{"compound": "Mg2ZnS2Se", "space_group": "Cmc21", "system": "(100) surface, 11.9 Å film", "method": "DFT-LDA", "CBM depth below vacuum [eV]": 3.56}
{"compound": "yttrium nickel indium silicide (Y3NiIn3Si2)", "space_group": "P31m", "system": "neutral interstitial silicon, 27-atom cell, from the pure elements", "method": "DFT (PBEsol)", "formation energy [eV]": 2.49}
{"compound": "ilmenite-type ZnGeO3", "space_group": "R-3", "system": "Ta substituting for Zn, 1 in 8", "method": "MACE-MPA-0 (machine-learned potential)", "substitution energy [eV]": -0.83}
{"compound": "Cd2GeSe4", "space_group": "I-4", "system": "neutral oxygen at an interstitial site, 35-atom cell, from the pure elements", "method": "HSE06 hybrid DFT", "remark": "doubtful: it includes the strain energy of another functional's geometry", "formation energy [eV]": -0.31}
{"compound": "SnSi3CGe3", "space_group": "Pmm2", "system": "Al substituting for Si (next to 2 C), 8.33% Al", "method": "r2SCAN meta-GGA", "unit cell dimension a [angstrom]": 3.712, "cell length b [angstrom]": 7.727, "lattice constant c [angstrom]": 5.417, "average distance from the dopant site to its 2 nearest neighbors [angstrom]": 2.209, "volumetric strain based on volume per atom [%]": 0.188}
{"compound": "IrSn2", "space_group": "Fm-3m", "system": "Zr substituting for Ir, 1 in 8", "method": "HSE06 hybrid DFT", "density of states within about 0.4 eV of the Fermi energy [states/eV per atom]": 0.331}
{"compound": "yttrium zinc oxide (YZn2O6)", "space_group": "P-31m", "method": "r2SCAN-L", "density of states within about 0.4 eV of the Fermi energy [states/eV per atom]": 1.196}
{"compound": "Zr-Ti-Zn-Ga compound ZrTiZnGa", "space_group": "I-4m2", "system": "vanadium replacing zirconium, 1 in 8", "method": "MACE-MPA-0 (machine-learned potential)", "substitution energy [eV]": 0.75}
{"compound": "niobium tungsten vanadium sulfide (Nb2WVS8)", "space_group": "Pmm2", "system": "neutral niobium-site vacancy (site 2 of 2), 24-atom cell", "method": "r2SCAN+D3(BJ)", "remark": "doubtful: the cells may be in different spin or electronic states, so their differences needn't come from the stated change", "density of states within about 0.4 eV of the Fermi energy [states/eV per atom]": 0.311, "total magnetization of the cell [Bohr magnetons]": 2.114}
{"compound": "Mn-Rh-Ga compound MnRh3Ga2", "space_group": "P-3m1", "system": "(11-20) surface, 8.5 Å film", "method": "HSE06 hybrid DFT", "density of states within about 0.2 eV of the Fermi energy [states/eV per atom]": 0.250, "spin polarization near the Fermi level [%]": -11.22, "largest atomic spin magnetic moment [Bohr magnetons]": 4.390}
{"compound": "perovskite CaRuO3(001) slab", "system": "5.3 Å film", "method": "HSEsol", "remark": "doubtful: the result may have an error that comes from the set-up or the analysis", "largest atomic spin magnetic moment [Bohr magnetons]": 1.159}
{"compound": "Fe-Pt-Ni compound Fe3PtNi2", "system": "(110)-cut slab, about 7 Å thick (on the ordered crystal's own axes), with Ru for the outermost Fe", "method": "HISS", "computed bandgap energy [eV]": 0.00}
{"compound": "titanium vanadium silicide (Ti3VSi8)", "space_group": "C2", "system": "aluminum replacing silicon (site 5 of 6), 1 in 24", "method": "HSE06 hybrid DFT", "density of states within about 0.4 eV of the Fermi energy [states/eV per atom]": 0.225}
{"compound": "TaIr", "space_group": "Pmma", "system": "Ge substituting for Ir (site 1 of 2), 1 in 12", "method": "r2SCAN meta-GGA", "substitution energy [eV]": 1.26}
{"compound": "ordered GaP0.5As0.5", "space_group": "P21/m", "method": "r2SCAN meta-GGA", "volume per atom [Å³/atom]": 21.7}
{"compound": "Bi5As3Se12", "space_group": "Pm", "method": "DFT-LDA", "remark": "doubtful: it includes the strain energy of another functional's geometry", "formation energy [eV/atom]": -0.15}
{"compound": "chi-WCo3", "system": "cadmium replacing tungsten, 1 in 6", "method": "r2SCAN meta-GGA", "density of states within about 0.4 eV of the Fermi energy [states/eV per atom]": 0.765, "spin polarization near the Fermi level [%]": -36.41, "total magnetization of the cell [Bohr magnetons]": 9.871, "largest atomic spin magnetic moment [Bohr magnetons]": 0.831}
{"compound": "GeGaSbSe", "space_group": "P3m1", "system": "sheet, 1 layer", "method": "HSE06+D3", "energy of cleavage [J/m²]": 0.19}
{"compound": "Sc7TaPt2Pd4Zn2", "space_group": "Cm", "system": "close pair", "method": "r2SCAN meta-GGA", "remark": "doubtful: the cells may differ in a second way, such as a distortion that only some of them made, so their differences needn't come from the stated change", "pair interaction energy (negative = attractive) [eV]": -0.190}
{"compound": "Si3C", "space_group": "R3", "system": "neutral silicon-site vacancy (site 1 of 5), 48-atom cell", "method": "GFN1-xTB (tight binding)", "remark": "doubtful: a label or description may not fit the structure that was computed", "computed largest gap near E_F [eV]": 0.345, "computed gap between the highest occupied and lowest unoccupied levels [eV]": 0.000}
{"compound": "SrHgO2", "system": "(11-20) film, about 12 Å thick", "method": "HSE06 hybrid DFT", "computed bandgap energy [eV]": 3.58}
{"compound": "La3Pt9ZnB2", "space_group": "P-3m1", "system": "Cl substituting for B, 1 in 4", "method": "DFT (PBEsol)", "substitution energy [eV]": 1.23}
{"compound": "Hf-Pd-Au compound Hf2Pd2Au", "space_group": "Cmcm", "system": "(110) surface, 9.3 Å film", "method": "OFR2", "density of states within about 0.2 eV of the Fermi energy [states/eV per atom]": 0.632}
{"compound": "Ir-Rh-Al compound Ir5RhAl6", "space_group": "Cmmm", "method": "MS0", "remark": "doubtful: it includes the strain energy of another functional's geometry", "formation energy [eV/atom]": -1.06}